DFT results

Within HSE06, B on Al's site next to C on N's site in wurtzite AlN (P63mc) (charge +2, spin 1/2, about Cs symmetry, nucleus: Al with 3 N at 1.85 to 1.89 Å and 1 C at 2.33 Å, 2.33 Å from the atom with the most spin, mean of 2 alike) (remark: the isotropic part lacks core polarization) is found to have an isotropic ²⁷Al hyperfine coupling a of 16.7 MHz and an axial ²⁷Al hyperfine coupling b (A∥ = a + 2b) of 7.37 MHz.